B3LYP gives LaRhTe (lanthanum rhodium telluride) in F-43m a calculated band gap of 1.73 eV.

DFT (LDA) predicts that ZnWN2 (zinc tungsten nitride) in P63/mmc (remark: doubtful: the gap is so narrow that the bands may be inverted) has a mean electron effective mass of 0.44 electron masses.

optB88-vdW gives intermetallic PdCu2 in I4/mmm a volume of 13.1 Å³ per atom.

DFT-PBEsol predicts that Cd2Mg2STe3 in P3m1 (remark: doubtful) has a mean electronic relative permittivity of 6.632 and a long-wavelength refractive index (mean over directions) of 2.575.

MS0 predicts that intermetallic NiIr7 in Fm-3m has a volume of 13.5 Å³ per atom.

DFT-r2SCAN gives intermetallic Ni3PdAg in C2/c a mean distance from Pd to its 12 nearest neighbours of 2.609 Å and a mean distance from Ni to its 12 nearest neighbours of 2.631 Å.

HISS predicts that CN2Nb3Ti in Imm2 has a calculated band gap of 0.00 eV.

HSE06+D3(BJ) gives F6NO2Pt in Cmmm (external pressure of 2 GPa) a largest spin moment on one atom of 0.494 μB.

EAM (force field) gives PtAu5 in Cmmm (-3.6% biaxial strain in the (100) plane, other dimensions held) an energy relative to the unstrained cell of 46.59 meV/atom and a mean in-plane stress, positive in tension of -13.00 GPa.

r2SCAN+D4 gives KNa3O2 (potassium sodium oxide) in P-4m2 a hole mass (harmonic mean over directions) of 4.337 m_e.

DFT-HSE06 gives Ba4Li3AgAs4 (barium lithium silver arsenide) in Imm2 (in the Ba4Li3AgP4 lattice) a calculated band gap of 1.21 eV.

DFT-r2SCAN predicts that intermetallic Mg2La3Zn in Cmmm has a volume of 29.6 Å³ per atom.